We ran r2SCAN on Cs2CdFe(CN)6 in Fm-3m and found that its bulk modulus is 54 GPa. We ran r2SCAN on LaAgO3 in Pbcm, #57 and found that its bulk modulus is 113 GPa. When BaSiB2Se6 in P1, #1 is calculated with r2SCAN, the bulk modulus is 41 GPa. We ran r2SCAN on Ti2CrB6 in P6/mmm, #191 and found that its bulk modulus is 249 GPa. We ran r2SCAN+rVV10 on C15H8BrNS2 in P-1, #2 and found that its bulk modulus is 12 GPa. When K4(H3PO4)(HSO4)2(SO4) in P1, #1 is calculated with r2SCAN, the bulk modulus is 27 GPa. When GdOs2Si2 in I4/mmm, #139 is calculated with r2SCAN, the bulk modulus is 171 GPa. We ran r2SCAN on La2NiPdAs2 in P-6m2 and found that its bulk modulus is 100 GPa. We ran r2SCAN+U on Mg2TaMoO6 in P2_1/m, #11 and found that its bulk modulus is 184 GPa. When LuRhIn in Pnma, #62 is calculated with r2SCAN, the bulk modulus is 113 GPa. We ran r2SCAN+rVV10 on Ba2Au in P-3m1, #164 and found that its bulk modulus is 14 GPa. When BaSr2CaNi in P4/mmm, #123 is calculated with r2SCAN, the bulk modulus is 19 GPa.